perovskite SrTiO3 with 1 La for Sr and 1 Al for Ti in 8 formula units (one quasi-random cell, stress-free, space group P1, pseudocubic axes a ≤ b ≤ c) was studied in LDA (remark: the same calculation in PBEsol on the r2SCAN+rVV10 structure missed its lab check), where its ε∞ along a equals 5.94, its high-frequency dielectric constant along b equals 5.99 and its high-frequency dielectric constant along c equals 6.02.

Within PBEsol on r²SCAN+rVV10 geometries, (Al, F) co-doped rutile TiO2 with 1 Al replacing Ti and 1 F replacing O in 8 formula units ((110) film, +2% biaxial misfit strain, most stable of the configurations tested, P1 phase, ideal rutile frame with a ≤ b) (remark: this method missed its lab check) is found to have an ε∞ along a of 6.22, a high-frequency dielectric constant along b of 6.22 and a high-frequency dielectric constant along c of 7.18.

a (111) superlattice of perovskite SrTiO3 and CaZrO3 (2 and 2 cation planes in turn, stress-free, space group R3, pseudocubic axes a ≤ b ≤ c) was studied in LDA (remark: the same calculation in PBEsol on the r2SCAN+rVV10 structure missed its lab check), where its ε∞ along a equals 5.16, its high-frequency dielectric constant along b equals 5.16 and its high-frequency dielectric constant along c equals 5.17.

Sn-doped CaTiO3 perovskite (5 Sn replacing Ti per 8 f.u.) (P1, one SQS, σij = 0, pseudocubic frame with a ≤ b ≤ c) was studied in PBEsol (remark: the same calculation in PBEsol on the r2SCAN+rVV10 structure missed its lab check), where its ε∞ along a equals 4.79, its high-frequency dielectric constant along b equals 4.84 and its high-frequency dielectric constant along c equals 4.79.

SrSnO3 (perovskite) (film orientation: (001), biaxial strain: -1%, SG: P21/m, axes: pseudocubic, a ≤ b) was studied in PBEsol on r²SCAN+rVV10 geometries (remark: this method missed its lab check), where its ε∞ along a equals 4.38, its high-frequency dielectric constant along b equals 4.37 and its high-frequency dielectric constant along c equals 4.42.

CaGeO3 (perovskite) (Pnma phase, no external stress, a ≤ b ≤ c in pseudocubic notation) was studied in r²SCAN+rVV10 (remark: not checked against measurements; from finite fields, so perhaps 2-3% low), where its ε∞ along a equals 4.03, its high-frequency dielectric constant along b equals 4.05 and its high-frequency dielectric constant along c equals 4.05.

rutile-phase TiO2 ((110) film strained 50% of the way to the lattice of MoO2, space group Imma, the ideal rutile cell's axes a ≤ b) was studied in PBEsol (remark: the same calculation in PBEsol on the r2SCAN+rVV10 structure missed its lab check), where its ε∞ along a equals 6.78, its high-frequency dielectric constant along b equals 6.78 and its high-frequency dielectric constant along c equals 8.52.

rutile-phase TiO2 ((100) film at -3% biaxial strain, space group Pnnm, the ideal rutile cell's axes) was studied in PBEsol on r²SCAN+rVV10 geometries (remark: this method missed its lab check), where its ε∞ along a equals 7.43, its high-frequency dielectric constant along b equals 6.99 and its high-frequency dielectric constant along c equals 8.77.

Within PBEsol on r²SCAN+rVV10 geometries, yttrium-doped TiO2 anatase (2 Y in place of titanium and 1 vacant oxygen site in 8 formula units) (lowest-energy config. found, stress σ = 0, s.g. P1, ideal anatase axes a ≤ b) (remark: this method missed its lab check; the anatase cell is probably only metastable; the anatase cell is partly reconstructed) is found to have an ε∞ along a of 5.27, a high-frequency dielectric constant along b of 5.09 and a high-frequency dielectric constant along c of 5.29.

TiO2 in the rutile structure with Hf occupying 1 of the Ti sites in 8 formula units ((110) film clamped to the lattice of IrO2, space group Imm2, the ideal rutile cell's axes a ≤ b) was studied in PBEsol (remark: the same calculation in PBEsol on the r2SCAN+rVV10 structure missed its lab check; functionals give different space groups; for one orientation of the dopants), where its ε∞ along a equals 7.06, its high-frequency dielectric constant along b equals 7.06 and its high-frequency dielectric constant along c equals 7.36.

TiO2 in the rutile structure with Te occupying 2 of the Ti sites in 8 formula units (one special quasirandom structure, stress-free, monoclinic Cm, axes of the ideal rutile cell ordered a ≤ b) was studied in PBEsol (remark: the same calculation in PBEsol on the r2SCAN+rVV10 structure missed its lab check), where its ε∞ along a equals 7.56, its high-frequency dielectric constant along b equals 7.56 and its high-frequency dielectric constant along c equals 9.46.

Within PBEsol on r²SCAN+rVV10 geometries, a (111)-oriented SrTiO3/BaZrO3 perovskite superlattice (3 and 1 cation planes in turn, stress-free, space group R3, pseudocubic axes a ≤ b ≤ c) (remark: this method missed its lab check) is found to have an ε∞ along a of 5.90, a high-frequency dielectric constant along b of 5.89 and a high-frequency dielectric constant along c of 5.89.